First-principles data

MnFe$_{4}$ in I4/mmm, No. 139, (001) slab, thickness t = 7.0 Å / PBEsol+SOC / E$_{vac}$ − E$_{F}$ 4.0 eV
GdPt$_{2}$Si$_{2}$ in P4/nmm, No. 129, (100) slab, thickness t = 4.2 Å / GGA-PBEsol / specific surface energy 1.6 J m⁻²